Simulation summary

HSE06 on r²SCAN geometries run on amorphous Ga-Zn mixed oxide with a molar Ga-to-Zn ratio of 1:5, Zn atom (bonded to 4 O; 3.26 Å from the defect) at an O vacancy (charge 0; the missing O was bonded to 4 Zn; nearest metals Zn at 1.6 Å, Zn at 1.7 Å, Zn at 1.7 Å, Zn at 2.0 Å and Zn at 3.1 Å) (remark: such values missed their lab check; a learned potential made the glass) finished: ⁶⁷Zn quadrupole coupling constant (C_Q) = 28.8 MHz